{"compound": "Sc-Ru-Ir compound Sc2RuIr", "space_group": "P4/mmm, #123", "system": "lattice parameters set to Sc2RuNi values", "method": "LDA", "remark": "doubtful", "DOS near EF (about ±0.2 eV) [states/eV per atom]": 0.342}
{"compound": "SrInN (strontium indium nitride)", "space_group": "P4/nmm, #129", "method": "SG4", "calculated energy band gap [eV]": 0.0}
{"compound": "YGaTe3", "space_group": "Cmc21", "method": "BEEF-vdW", "ΔHf [eV per atom]": -0.9}
{"compound": "Pt-Ni compound PtNi4", "space_group": "I4/m, #87", "system": "-4.5% strain along [110], no Poisson relaxation", "method": "N12", "net magnetic moment μ [μB/atom]": 0.5}
{"compound": "C2N2NbW3", "space_group": "Pmm2, #25", "system": "lattice parameters set to Ta3NbC2N2 values", "method": "GGA-PBEsol", "total EPC strength λ": 0.465, "electronic MFP λe (T = 300 K) [nm]": 6.337}
{"compound": "Ga4S4TeSe", "space_group": "Imm2", "method": "HSE", "calculated Eg (direct) [eV]": 3.126, "hole eff. mass (directional harmonic avg.) [m0]": 2.096}
{"compound": "Sc3S2", "space_group": "R-3m", "system": "+6.75% shear strain between [11-20] and [0001]", "method": "GGA-PBEsol", "lowest zone-center optical phonon frequency (negative if imaginary) [cm-1]": 109.4}
{"compound": "Ta-Ir-Ga compound TaIr2Ga", "space_group": "P4/mmm, #123", "method": "GGA-PBEsol", "compression modulus [GPa]": 273}
{"compound": "Br4Cl2HfIn2", "space_group": "C2/m, #12", "method": "r²SCAN", "ΔHf [eV per atom]": -1.5}
{"compound": "BrCl5Cs2Li4", "space_group": "I-42m, #121", "method": "GGA-PBEsol", "volume per atom [Å^3/atom]": 25}
{"compound": "GeSeSnTe", "space_group": "R3m, #160", "system": "external pressure of 0.5 GPa", "method": "TASK", "calculated energy band gap [eV]": 0.8}
{"compound": "Sc-Cd compound Sc2Cd", "space_group": "P63/mmc, #194", "method": "vdW-DF-cx", "volume per atom [Å^3/atom]": 22}